Calculations on the band of the O-H stretch of weakly hydrogen-bonded OH bonded to Si (one mode per cell) at the reacting site after the step O-MoCl4* + H2S → O-MoCl3(SH)* + HCl (earlier: MoCl5 binds at O-H and loses Cl as HCl) on α-cristobalite SiO2(101) with 4.9 single silanols per nm² (1.6 nm² cell) with PBEsol (remark: the product may have lower forms) yield a bond length averaged over the stretching bonds of 0.985 Å.